r2SCAN + T-matrix and Boltzmann transport run on monoclinic ZrO2, interstitial hydrogen atom, defects of charge +1 at 1×10²⁰ cm⁻³, no scattering by free electrons or holes, mean over crystal directions (remark: this method missed its lab check on dopants that give free carriers; the defect's scattering is probably a little low; the host's anharmonic force constants fit less well than usual) finished: lattice thermal conductivity κ_L at 300 K for a boundary mean free path of 20 nm = 5.02 W/m-K, lattice thermal conductivity κ_L at 300 K for a boundary mean free path of 100 nm = 7.37 W/m-K, lattice thermal conductivity κ_L at 300 K for a boundary mean free path of 1000 nm = 9.61 W/m-K
transition-state theory on HSE06-D3(BJ)//r2SCAN+rVV10 run on amorphous HfO2 with 6.7 OH per nm², (cyclopentadienyl)trimethoxohafnium adsorbed on a full inhibitor layer of bis(dimethylamino)dimethylsilane (bound by SiMe2(NMe2)2 + H* → SiC4H12N* + C2H7N; 1.7 per nm²), 1.19 nm² cell, gas at 10 Pa (remark: not checked against measurements; one patch of a glass that a learned potential made; with estimated vibrations) finished: log10 θ_eq of the intact molecule at 250 °C, neglecting reactions = -6.2